DFT results

La2Lu4O9 (space group C2/m) by GGA-PBE -> ΔHf -3.42 eV per atom
monoclinic LiCaAgC4 (space group Cm) by r²SCAN -> ΔHf 0.22 eV per atom
monoclinic Al2CrBO6 (space group P21) by r²SCAN+U -> ΔHf -2.92 eV per atom
Li8V9O12(AsO4)7 (space group Pm) by r²SCAN+U -> ΔHf -2.13 eV per atom
ZrRu2S4 (space group Fd-3m) by GGA-PBE -> ΔHf -0.56 eV per atom
Na3MnO4 (space group Pmn21) by r²SCAN+U -> ΔHf -1.77 eV per atom
Ba2BiO3I (space group P3m1) by r²SCANh -> ΔHf -2.02 eV per atom
trigonal Ra2SiO4 (space group P-3m1) by r²SCAN -> ΔHf -3.07 eV per atom
triclinic RbCuRu2O6 (space group P-1) by r²SCAN+rVV10 -> ΔHf -1.18 eV per atom
triclinic Pb(PF6)F (space group P-1) by r²SCAN+rVV10 -> ΔHf -2.82 eV per atom
hexagonal LuRu3B2 (space group P6/mmm) by r²SCAN -> ΔHf -0.51 eV per atom
tetragonal SrMoF6 (space group I4/m) by r²SCAN -> ΔHf -3.28 eV per atom